A sheet of Ge4SSe3 (Cmc21) (1 layer) was studied in r2SCAN+rVV10 (remark: doubtful: it relaxed to a cell whose proportions differ from the given one's by over 8%), where its enthalpy of formation equals -0.11 eV/atom.

The (110) surface plane of MgScIrNi (F4̄3m, no. 216) (film 4.4 angstroms in thickness) was studied in r2SCAN+rVV10, where its surface energy per unit area equals 1.74 J/m2.